Computed values

Zr2Pt3PdSi4 [P-4m2], neutral Si interstitial, 40-atom cell
functional: DFT-PBEsol
density of states within about 0.4 eV of the Fermi energy: 0.437 states/eV per atom

Nb5 Ta6 [C2/m, monoclinic]
functional: r2SCAN+rVV10
density of states within about 0.4 eV of the Fermi energy: 1.298 states/eV per atom

BaSrLa2Cu2S6 [Amm2]
functional: DFT-PBEsol
atomic volume: 23.5 Å3/atom

Pt2AuAg3 [P-3m1]
functional: PET-OMat-S (machine-learned potential)
C44: 26.95 GPa
ν (Hill average): 0.365
polycrystalline longitudinal sound velocity: 3.636 km/s
polycrystalline shear wave velocity: 1.677 km/s
Debye temperature (elastic): 219.7 K

Sc2 Se1 Si1 (010) surface [Cmcm, orthorhombic], 10.4 Å thick film
functional: r2SCAN+SOC
computed energy band gap: 0.00 eV

Bi1 O2 Y2 [I4/mmm, tetragonal], C_O, sublattice concentration 1/10
functional: SevenNet-0 (machine-learned potential)
energy of substitution: 7.47 eV

Sc3Al3WO12 [R3], neutral Al vacancy, 38-atom cell, from the pure elements
functional: GAM
remark: doubtful: it includes the strain energy of another functional's geometry
formation enthalpy: 7.93 eV

Ti5WRu6 [Immm], (001) surface, 6.5 Å film
functional: PET-OMat-S (machine-learned potential)
surface energy: 2.35 J/m²

Al2 Ni3 Pd1 Zr2 [P3m1, trigonal], Va_Zr× (next to 6 Al, 7 Ni and 1 Pd), 32-atom cell, chemical potentials of the pure elements
functional: DFT-PBEsol
formation enthalpy: 4.43 eV

Al1 Co5 [P-62m, hexagonal]
functional: DFT-HSE06
computed energy band gap: 0.00 eV

SrLaAgSe3 [P21/m], (100) surface, 15.3 Å film
functional: WC
electron affinity χ: 3.63 eV

C1 Ge1 Si1 [Cm, monoclinic], Va_Si× (next to 2 C), 36-atom cell, chemical potentials of the pure elements
functional: DFT-PBEsol
formation enthalpy: 2.04 eV

alpha-CV2 (001) surface, 7.5 Å thick film
functional: TASK
density of states within about 0.2 eV of the Fermi energy: 0.462 states/eV per atom

ordered AgTe1.5S0.5 (010) surface [Cc, monoclinic], 18.1 Å thick film
functional: BEEF-vdW
ionization potential: 4.53 eV

L12 NbRh3
functional: WC
density of states within about 0.4 eV of the Fermi energy: 0.618 states/eV per atom

B1 C1 Ca2 Ru2 [P4mm, tetragonal]
functional: SCAN
remark: doubtful: it includes the strain energy of another functional's geometry
energy of mixing ΔE_mix (reference states: CaRuB and CaRuC, both in space group P4/nmm): -0.021 meV per atom

Ge1 O6 Si1 Sn1 (11-20) surface [P312, trigonal], 4.8 Å thick film
functional: MACE-MPA-0 (machine-learned potential)
surface energy: 1.13 J/m²

Ba3ScPb2O9 [P-3m1], neutral Ba vacancy (site 2 of 2), 30-atom cell, from the pure elements
functional: SG4
formation enthalpy: 9.20 eV

Ag1 Pt2 Se4 [I41/amd, tetragonal], Pd_Pt, sublattice concentration 1/8
functional: PET-OMat-S (machine-learned potential)
energy of substitution: 0.08 eV

Rh2AgAu3Zn6 [I4mm]
functional: PET-OMAD-S (machine-learned potential)
G_H: 38.61 GPa
VRH Young's modulus: 106.0 GPa
highest Γ-point phonon frequency of the simulation cell: 236.8 1/cm
energy of mixing ΔE_mix (reference states: RhAu2Zn3 and RhAg2Zn3, both in space group P4/mmm): -6.592 meV per atom
ν (Hill average): 0.373
polycrystalline longitudinal sound velocity: 3.920 km/s

ordered Hg0.75Zn0.25Se (100) surface [I-42m, tetragonal], 9.0 Å thick film
functional: DFT-PBEsol
surface energy: 0.47 J/m²

As1 B3 In3 P5 [P3m1, trigonal], Ga_B (next to 3 As and 1 P), sublattice concentration 1/9
functional: DFT-HSE06
energy of substitution: -1.39 eV

As1 In3 Sb2 [P-4m2, tetragonal], Mg_In (site 3 of 4), sublattice concentration 1/12
functional: DFT-r2SCAN
cell parameter a: 4.504 Å
lattice parameter c: 19.35 Å
average bond length at the dopant site (4 nearest neighbors): 2.733 Å
atomic volume change ΔΩ/Ω_0: -0.744 %

S2 Se8 Sn4 Zr1 [Cm, monoclinic]
functional: r2SCAN+D3(BJ)
cell parameter a: 14.10 Å
b: 3.782 Å
lattice parameter c: 14.50 Å
mass per unit volume: 5.425 g/cm³
average nearest-neighbour interatomic distance: 2.660 Å
angle between the a and c axes of the conventional cell: 92.82 degrees